Computed values

crystal; space group; method; energy of mixing from Si and Ge in the Ia-3 structure [meV/atom]
SiGe7; R3; SevenNet-l3i5 (machine-learned potential); -2.249